Computed values

Within RPBE//rev-vdW-DF2, the H-transfer step from adsorbed CHCHCHCHCHC to the Pt(111) surface, CHCHCHCHCHC* → CHCCHCHCHC* + H* (remark: not checked against measurements) is found to have a ΔEr (each adsorbed species calculated separately) of -0.43 eV.
Within rev-vdW-DF2, the elementary step CH3CH* + * → CH3C* + H* on Ni2Al3(10-11) with Al termination is found to have a length of the breaking C-H bond in the transition state of 1.61 Å, an imaginary frequency of the transition state (magnitude, rigid slab) of 1040 cm-1, a total net Bader charge of the adsorbed species in the TS geometry of -2.10 e and a ΔZPE‡ (forward) of -0.15 eV.
An O atom (bonded to 4 Zn; 3.44 Å from the defect) at interstitial H (charge +1; as a hydroxyl; nearest metals Zn at 2.2 Å, Zn at 2.4 Å, Zn at 2.4 Å, Zn at 2.7 Å and In at 2.7 Å) in amorphous oxide of In and Zn in the atomic ratio 1:5 was studied in LAK on r²SCAN geometries (remark: such values missed their lab check; a learned potential made the glass; includes a lasting rearrangement of the glass), where its electric quadrupole coupling constant C_Q of the O-17 nucleus equals -2.73 MHz.
Within PW6B95-D3(BJ)//ωB97X-D3(BJ), the product complex of the gas-phase abstraction In(CH3)3 + NH2 → In(CH2)(CH3)2 + NH3 (doublet) (remark: not checked against measurements) is found to have a H_rel (298 K, separated reactants as zero) of -79.9 kJ/mol.
The band of the Hf-O stretch of O bonded to Hf and two Zn (mixed with the symmetric Zn-O stretch of O bonded to Hf and two Zn; one mode per cell) at the reacting site after the step O-H* + O-HfCl3* → (O)2HfCl2* + HCl (earlier: HfCl4 binds at O-H and loses Cl as HCl) on a-InGaZnO4 (6.9 OH/nm²) (1.2 nm² cell) was studied in rev-vdW-DF2 (remark: such values missed their lab check in r2SCAN+rVV10; one small patch, and a learned potential made the glass; the product may have lower forms), where its ω_harm equals 686 cm-1.
The band of the wag of NH2 bonded to Ga (2 modes per cell) at the reacting site before the step N-H* + SiMe3(NMe2) → N-SiMe3* + HNMe2 on GaN(10-10) with NH2 and H coadsorbed one per site on all first-layer Ga and N atoms respectively (1.0 nm² cell) was studied in DFT (PBEsol), where its intensity-weighted average harmonic wavenumber equals 700 cm-1.
An In atom (bonded to 6 O; 3.67 Å from the defect) at an O vacancy holding two H (charge 0; as two H on metals; the missing O was bonded to 3 Ga; nearest metals Ga at 2.0 Å, Ga at 2.1 Å, Ga at 2.5 Å, Ga at 3.4 Å and In at 3.5 Å) in amorphous oxide of In and Ga in the atomic ratio 1:5 was studied in LAK on r²SCAN geometries (remark: such values missed their lab check, which had only other elements; a learned potential made the glass), where its C_Q(¹¹⁵In) equals -257 MHz.
The reaction Zr* + 4 F* + 4 CF3COOH(g) → Zr(CF3COO)4(g) + 4 HF(g) at the added Zr atom (originally bonded to 6 F) on β-ZrF4(100) carrying one extra ZrF4 formula unit (1.54 nm² cell) was studied in HSE06-D3(BJ)//r²SCAN+rVV10 (remark: r2SCAN+rVV10 missed its lab check on which materials etch), where its overall reaction energy per atom removed equals 2.52 eV.
an In dangling bond (backed by two As and two O) near the interface of Al2O3 on In-terminated InAs(001) (1.0 Å into the InAs from interface 1, the upper cation-terminated (001) face of InAs against Al2O3, total charge 0, reaction: In• + NH3 → In-NH2 + H) was studied in RPBE + transition-state theory with a kT/h prefactor (remark: one path at one site in one model; an end point may not be fully relaxed; may include a change elsewhere in the stack; the released atom ends up bonded, not free; not checked against measurements), where its log10 kr (s⁻¹, ZPE-corrected, T = 125 °C) equals 3.0 and its log10 kr (s⁻¹, ZPE-corrected, T = 400 °C) equals 7.3.
Within optB88-vdW//rev-vdW-DF2, the dissociation of adsorbed AlI3 into adsorbed AlI2 and I on PF3-precovered Al/Ni-terminated NiAl(110) (3.2 PF3/nm²) (0.94 nm² cell) (remark: the same calculation in rev-vdW-DF2 missed its lab check on clean surfaces' barriers; it may split as it lands; the saddle has no imaginary mode on a rigid slab; the layer rearranges into a higher form than its reference, and a lower one may exist; an earlier saddle may be higher) is found to have an energy barrier for the surface reaction from the adsorbed initial state of 0.05 eV.
Interstitial Ni in alpha-Al2O3 in R-3c (charge +1, spin 1/2, about Ci symmetry, nucleus: Al with 6 O at 1.83 to 1.99 Å, 3.7 Å from the atom with the most spin, mean of 2 alike) was studied in DD-PBE0 on HSE06 geometries (remark: the isotropic part lacks core polarization), where its ²⁷Al isotropic hyperfine coupling constant equals -1.19 MHz and its b(²⁷Al) = (A∥ − A_iso)/2 equals 0.35 MHz.
Within rev-vdW-DF2//r²SCAN+rVV10, a rearranged form of fluorinated monoclinic HfO2(-111), with F, after adsorbing 3.1 HF per nm² (1.31 nm² cell) (remark: a rebuilt layer, which a real surface needn't reach) is found to have a change in vacuum level on surface modification, aligned to the potential in the slab interior of -0.88 eV.
Within LAK with a full core hole on r²SCAN geometries, an O atom (of a hydroxyl; neighbours Zn at 2.03 Å (which has 4 O), Zn at 2.12 Å (4 O), Zn at 2.13 Å (4 O); H at 0.972 Å; 0.97 Å from the defect) at interstitial H (charge +1; as a hydroxyl; nearest metals Zn at 2.5 Å, Zn at 2.5 Å, Zn at 2.5 Å, Zn at 2.9 Å and Ga at 2.9 Å) in amorphous oxide of Ga and Zn in the atomic ratio 1:2 (1 eV broadening, energy scale calibrated to ZnO's measured peak) (remark: such values missed their lab check; a learned potential made the glass) is found to have a X-ray absorption onset E_onset at the O K edge (0.25 Mb criterion) of 533.59 eV, an O K-edge XAS centroid (528–548 eV) of 539.09 eV, an O K-edge XAS peak position (1st of 3 peaks) of 535.8 eV, an O K-edge photoabsorption peak location (no. 2 of 3) of 538.8 eV and an O K-edge XANES peak position (peak 3 of 3) of 544.3 eV.
A Zn atom (bonded to 5 O; 3.70 Å from the defect) at an O vacancy with one H 2.1 Å away (charge -1; as H on metal; the missing O was bonded to 2 In and 1 Ga; the metals nearest to the vacant site are Ga at 1.5 Å, In at 1.7 Å, In at 2.3 Å, Ga at 3.8 Å and In at 3.9 Å) in amorphous mixed oxide of indium, gallium and zinc in the atomic proportions 2:1:1 was studied in HSE06 on r²SCAN geometries (remark: such values missed their lab check; a learned potential made the glass; metals trap two of the electrons, and in HSE06 such forms are almost never as stable as charge +1), where its ⁶⁷Zn C_Q equals -11.0 MHz.
A Zr atom (in C2H6NZr; bonded to N, and to 4 O of the surface) of the adsorbed product of the step O-H* + (O)2Zr(NMe2)2* → (O)3Zr(NMe2)* + HNMe2 (earlier: Zr(NMe2)4 binds at O-H and loses NMe2 as HNMe2, then the grafted group loses NMe2 as HNMe2 to another O-H) on surface-hydroxylated m-ZrO2(-111) (4.5 OH_br/nm²) (coverage 0.75 per nm²) was studied in r²SCAN ΔSCF on r²SCAN+rVV10 geometries (remark: its lab check passed, but had no case like this; its calibration, in a metal, may not carry over; the product may have lower forms; less sure for a transition metal in a compound), where its Zr 3d5/2 core-level binding energy (CLBE, from the surface's pre-adsorption vacuum level, aligned to one measured peak) equals 184.98 eV.
Within HSE06 at r²SCAN's lattice, the F_O–Si_Y complex in cubic yttrium oxide in No. 206 (charge -2, C1 symmetry, local vibrational mode: the highest of 2 found about its light atoms, mainly a stretch of O-Si) (remark: its lab check passed, but had no case like this; the structure may be metastable in r2SCAN) is found to have a harmonic vibrational wavenumber of 671 cm-1.
the dissociation of adsorbed SiHCl3 into adsorbed SiCl3 and H on CO-precovered Ni/Si-terminated NiSi(111) (8.6 CO/nm²) (1.16 nm² cell) was studied in harmonic transition-state theory on optB88-vdW//rev-vdW-DF2 (remark: the same calculation in rev-vdW-DF2 missed its lab check on clean surfaces' barriers; the surface itself rearranges; may be too fast, as any rise to the separated fragments isn't counted), where its log₁₀ of the forward rate constant kf (s⁻¹) at 200 °C equals -9.4, its log₁₀ of the forward rate constant kf (s⁻¹) at 300 °C equals -5.7, its log₁₀ of the forward rate constant kf (s⁻¹) at 400 °C equals -3.2 and its base-10 logarithm of the reaction probability per incident gas molecule at 300 °C, if not blocked by the layer equals -17.5.
Within HSE06 hybrid DFT, nitrogen vacancy near the a-Al2O3/a-Si3N4 interface (5.2 Å into the amorphous Si3N4 from interface 2, at a site bonded to 3 Si) (remark: one site in one model; not converged with the cell's size; this method missed its lab check) is found to have an effective electron correlation energy, U_eff, of the defect in charge state -2 of -1.09 eV.
An unsupported nanowire of diameter 0.57 nm with its axis along [010], made of palladium monosilicide in No. 62 (6 atoms per repeat, as Pd3Si3) was studied in PBEsol on rescaled r²SCAN geometries (remark: not checked against measurements), where its per-atom excess energy E_exc vs. bulk (0 K) equals 1.171 eV/atom and its excess energy normalized by the nominal surface area at 0 K equals 1.84 J m⁻².
The reaction Si-O + HBr → Si-Br + H-O of one molecule with one Si-O bond in a-Hf2Si2O5N2 (at one 1.67 Å bond picked as typical, with the attacked Si bonded to 2 O and 2 N, and the leaving O to 2 Si at an angle of 129° to the bond) was studied in rev-vdW-DF2 on r²SCAN+rVV10 geometries (remark: the same calculation in r2SCAN+rVV10 missed its lab check on reaction energies; a learned potential made the glass; other bonds change too; the search is unsure in glasses with a metal), where its reaction energy ΔE referenced to the isolated molecule and the bare glass, negative if favorable equals 1.36 eV.
the vapor-phase conversion of Co(CO)3 into CoH(CH3)(CO)3 via CH4 oxidative addition was studied in ωB97X-D3(BJ), where its Hirshfeld charge of Co in the first reactant equals 0.06 e, its R_C–H (reacting bond in reactant 2) equals 1.10 Å, its Mayer bond order in reactant 2 of the C–H bond involved in the reaction equals 1.00 and its q(C) (Hirshfeld, second reactant) equals -0.17 e.
Within TASK, H_i near the SiO2/Si-strained Si0.75Ge0.25(110) interface (9.4 Å into the Si0.75Ge0.25 from interface 2, bonded to 1 Ge + 1 Si at charge +1, bonded to 1 Si at charge -1) (remark: one site in one model; shallow levels aren't counted; includes a wider rearrangement of the stack; its depth differs with its charge) is found to have a thermodynamically stable charge state for EF at the Si0.75Ge0.25 valence band maximum of 1 e and a stable charge state at the CBM of Si0.75Ge0.25 of -1 e.
Within PBE0-D3(BJ)/SMD//B3LYP-D4, Si–H bond scission in SiH(OH)2-H by F⁻(aq) (3 further explicit waters, etchant at 1 mol/L, an alternative to the lowest path found, associative path) (remark: this method missed its lab check) is found to have a ΔG‡(25 °C, largest rise from reactants or any earlier minimum) of 70.4 kJ/mol.
An O atom (bonded to 1 H at 1.00 Å, 1 Al at 1.74 Å and 1 In at 2.13 Å; bonded to the added H; 2.1 Å into the amorphous InGa3Zn2O8 from the interface) at N on O's site with added H (charge +6; 1.6 Å into the amorphous InGa3Zn2O8 from the interface) in a stack of amorphous Al2O3 on amorphous InGa3Zn2O8 was studied in HSE06 ΔSCF (remark: atoms' shifts narrowly missed their lab check; one small model of the interface; includes a wider rearrangement of the stack; an unsure alignment), where its O 1s chemical shift from the average binding energy in the bulk-like region of the amorphous InGa3Zn2O8 in the absence of the defect equals 1.89 eV.
Within rev-vdW-DF2, 5-layer MoSe2 in AbA BcB CaC BcB CaC stacking (sites lettered from the bottom, anions in capitals) (remark: not checked against measurements; sensitive to the choice of valence shells) is found to have an interlayer gap d between layers 1 and 2 from the bottom, measured between facing atomic planes of 3.154 Å, an interlayer gap d between layers 2 and 3 from the bottom, measured between facing atomic planes of 3.154 Å, an interlayer gap d between layers 3 and 4 from the bottom, measured between facing atomic planes of 3.156 Å and an interlayer gap d between layers 4 and 5 from the bottom, measured between facing atomic planes of 3.156 Å.
Within r²SCAN molecular dynamics, one impact of a neutral 25 eV Ne atom on a-SiO2 with 1.4 free OH/nm² (incident along the normal, aimed at a point 0.1 Å from the highest Si atom, on a line that passes 1.28 Å from O at the top and 1.96 Å from H 0.1 Å above the top, slab at 0 K) (remark: one trajectory, not a mean; a learned potential made the glass) is found to have a maximum depth d_max of Ne below the topmost host atom (negative above it) of -0.08 Å, a closest-approach distance r_min of the projectile to any hydrogen atom of 2.13 Å, a closest-approach distance r_min of the projectile to any oxygen atom of 1.60 Å and a closest-approach distance r_min of the projectile to any silicon atom of 1.25 Å.
Within r2SCAN meta-GGA, zinc segregated at the Cu(111)∥Al-terminated wz-AlN(0001) coincidence interface (one solute atom per 0.72 nm², matched at 13:9 surface cells, rotated by 13.9°, AlN strained by -2.2% and -2.2%) (remark: this method missed its lab check; an idealized interface, with no sites tried inside the AlN; the conductor would break within itself first; includes a transfer of charge that parted faces wouldn't have) is found to have a change in ideal work of separation per segregant atom, Rice-Wang thermodynamic model, segregant on the AlN fracture surface (negative if embrittling) of 0.36 eV and a change in Griffith work of interfacial separation due to the solute, per unit area, solute on the AlN free surface after cleavage of 0.08 J m⁻².
gaseous InCl2(SMe) (name: dichloro(methanethiolato)indium) was studied in G0W0@ωB97X-D3(BJ)//ωB97X-D3(BJ) (remark: not checked against measurements), where its negative of the energy of occupied level 2 relative to vacuum, counted from the highest, degenerate levels grouped equals 10.8 eV, its negative of the energy of occupied level 3 relative to vacuum, counted from the highest, degenerate levels grouped equals 11.7 eV, its negative of the energy of occupied level 4 relative to vacuum, counted from the highest, degenerate levels grouped equals 12.1 eV, its negative of the energy of occupied level 5 relative to vacuum, counted from the highest, degenerate levels grouped equals 12.6 eV, its negative of the energy of occupied level 6 relative to vacuum, counted from the highest, degenerate levels grouped equals 13.3 eV and its negative of the energy of occupied level 7 relative to vacuum, counted from the highest, degenerate levels grouped equals 14.7 eV.
Within PBEsol on HSE06 geometries, the N_As–O_As complex in zincblende gallium arsenide (charge 0, spin 1/2, about Cs symmetry, nucleus: O with 3 Ga at 1.99 to 2.00 Å, part of the defect, 3.26 Å from the atom with the most spin) (remark: this charge is never the stable one) is found to have an isotropic part of the ¹⁷O hyperfine tensor of -60.4 MHz, a ¹⁷O anisotropic hfi parameter (A∥ − a)/2 of -3.99 MHz, a ¹⁷O quadrupole coupling constant of 6.68 MHz and a spin density integrated over the atom's Voronoi cell of 0.054 electrons.
The point defect Cr_Al in zincblende aluminum arsenide in No. 216 (charge -1, 4 unpaired electrons, no free-carrier scattering, 1e20 defects/cm³) was studied in PBEsol (partly with r²SCAN force constants) + T-matrix and Boltzmann transport (remark: the same calculation in r2SCAN missed its lab check on dopants that give free carriers; the defect's scattering is probably a little low; leaves out scattering by the defect's spin or reorientation; from a small supercell, whose images affect the defect strongly; sensitive to a small gap between the defect's levels), where its κ_lat at 300 K with boundary scattering (L = 20 nm) equals 5.56 W/m·K, its κ_lat at 300 K with boundary scattering (L = 100 nm) equals 9.92 W/m·K and its κ_lat at 300 K with boundary scattering (L = 1000 nm) equals 14.4 W/m·K.
Within r²SCAN+rVV10, a C atom (bonded to 3 H and Si; one of 2 alike) of intact adsorbed SiMe2(NMe2)2 on clean p(2×2)-reconstructed Si0.5Ge0.5(100) surface with asymmetric dimers (coverage 0.82 per nm²) (remark: one random arrangement of the alloy; at best metastable, as a reacted form is lower) is found to have a carbon–hydrogen bond length of 1.09 Å, a carbon–silicon bond length of 1.85 Å and a height h above the top non-H atom of the adsorbate-free slab of 1.7 Å.
Within LAK on r²SCAN geometries, an O atom (bonded to 1 Ga and 2 Zn; 3.01 Å from the defect) at interstitial H (charge -1; as H on metal; nearest metals Ga at 1.6 Å, Zn at 2.0 Å, Ga at 3.1 Å, Zn at 3.1 Å and Zn at 3.2 Å) in amorphous oxide of Ga and Zn in the atomic ratio 5:1 (remark: such values missed their lab check; a learned potential made the glass; usually not the lowest form at this charge; includes a lasting rearrangement of the glass) is found to have an electric quadrupole coupling constant C_Q of the O-17 nucleus of 4.44 MHz.